Calculated properties

ordered Ga₀.₇₅Al₀.₂₅N (Cm) by r2SCAN => rms atomic displacement of gallium per Cartesian direction at 0 K 0.035 angstrom, rms atomic displacement of aluminum per Cartesian direction at 0 K 0.042 angstrom, rms atomic displacement of nitrogen per Cartesian direction at 0 K 0.048 angstrom
Sc₂WO₆ (P321) by r2SCAN => rms atomic displacement of scandium per Cartesian direction at 0 K 0.043 angstrom, rms atomic displacement of tungsten per Cartesian direction at 0 K 0.028 angstrom, rms atomic displacement of oxygen per Cartesian direction at 0 K 0.054 angstrom
ordered Na₀.₅Li₀.₅PbBr₃ (R3) by r2SCAN+rVV10 => rms atomic displacement of sodium per Cartesian direction at 0 K 0.074 angstrom, rms atomic displacement of lithium per Cartesian direction at 0 K 0.114 angstrom, rms atomic displacement of lead per Cartesian direction at 0 K 0.044 angstrom, rms atomic displacement of bromine per Cartesian direction at 0 K 0.056 angstrom
InAlVF₆ (P312) by r2SCAN+U => rms atomic displacement of indium per Cartesian direction at 0 K 0.056 angstrom, rms atomic displacement of aluminum per Cartesian direction at 0 K 0.050 angstrom, rms atomic displacement of vanadium per Cartesian direction at 0 K 0.047 angstrom, rms atomic displacement of fluorine per Cartesian direction at 0 K 0.067 angstrom
Ti(PO₄)F (C2/c) by r2SCAN => rms atomic displacement of titanium per Cartesian direction at 0 K 0.040 angstrom, rms atomic displacement of phosphorus per Cartesian direction at 0 K 0.040 angstrom, rms atomic displacement of oxygen per Cartesian direction at 0 K 0.058 angstrom, rms atomic displacement of fluorine per Cartesian direction at 0 K 0.060 angstrom
Mg₂ZnO₃ (Cc) by r2SCAN => rms atomic displacement of magnesium per Cartesian direction at 0 K 0.050 angstrom, rms atomic displacement of zinc per Cartesian direction at 0 K 0.042 angstrom, rms atomic displacement of oxygen per Cartesian direction at 0 K 0.054 angstrom
GeTeSe (P1) by r2SCAN+rVV10 => rms atomic displacement of germanium per Cartesian direction at 0 K 0.045 angstrom, rms atomic displacement of tellurium per Cartesian direction at 0 K 0.045 angstrom, rms atomic displacement of selenium per Cartesian direction at 0 K 0.051 angstrom
CdAl₄Sb₄S (R3m) by r2SCAN+rVV10 => rms atomic displacement of cadmium per Cartesian direction at 0 K 0.047 angstrom, rms atomic displacement of aluminum per Cartesian direction at 0 K 0.054 angstrom, rms atomic displacement of antimony per Cartesian direction at 0 K 0.040 angstrom, rms atomic displacement of sulfur per Cartesian direction at 0 K 0.054 angstrom
SmBS₃ (Pna2₁) by r2SCAN => rms atomic displacement of samarium per Cartesian direction at 0 K 0.038 angstrom, rms atomic displacement of boron per Cartesian direction at 0 K 0.061 angstrom, rms atomic displacement of sulfur per Cartesian direction at 0 K 0.054 angstrom
Se₂F (P1) by r2SCAN+rVV10 => rms atomic displacement of selenium per Cartesian direction at 0 K 0.050 angstrom, rms atomic displacement of fluorine per Cartesian direction at 0 K 0.080 angstrom
AgV₂O₆ (P1̄) by r2SCAN => rms atomic displacement of silver per Cartesian direction at 0 K 0.037 angstrom, rms atomic displacement of vanadium per Cartesian direction at 0 K 0.038 angstrom, rms atomic displacement of oxygen per Cartesian direction at 0 K 0.058 angstrom
Cu2MgSiSe3S (Cm) by r2SCAN => rms atomic displacement of copper per Cartesian direction at 0 K 0.054 angstrom, rms atomic displacement of magnesium per Cartesian direction at 0 K 0.062 angstrom, rms atomic displacement of silicon per Cartesian direction at 0 K 0.048 angstrom, rms atomic displacement of selenium per Cartesian direction at 0 K 0.043 angstrom, rms atomic displacement of sulfur per Cartesian direction at 0 K 0.051 angstrom
ordered Mg₀.₂Cd₀.₈O (I4̄) by r2SCAN => rms atomic displacement of magnesium per Cartesian direction at 0 K 0.052 angstrom, rms atomic displacement of cadmium per Cartesian direction at 0 K 0.042 angstrom, rms atomic displacement of oxygen per Cartesian direction at 0 K 0.058 angstrom
Li2WO4-IV (C2/c) by r2SCAN => rms atomic displacement of lithium per Cartesian direction at 0 K 0.087 angstrom, rms atomic displacement of tungsten per Cartesian direction at 0 K 0.030 angstrom, rms atomic displacement of oxygen per Cartesian direction at 0 K 0.057 angstrom
Ag2BiInS4 (Pmn21) by r2SCAN+rVV10 => rms atomic displacement of silver per Cartesian direction at 0 K 0.058 angstrom, rms atomic displacement of bismuth per Cartesian direction at 0 K 0.042 angstrom, rms atomic displacement of indium per Cartesian direction at 0 K 0.045 angstrom, rms atomic displacement of sulfur per Cartesian direction at 0 K 0.058 angstrom
CsVP₂S₇ (C2) by r2SCAN => rms atomic displacement of cesium per Cartesian direction at 0 K 0.058 angstrom, rms atomic displacement of vanadium per Cartesian direction at 0 K 0.050 angstrom, rms atomic displacement of phosphorus per Cartesian direction at 0 K 0.051 angstrom, rms atomic displacement of sulfur per Cartesian direction at 0 K 0.060 angstrom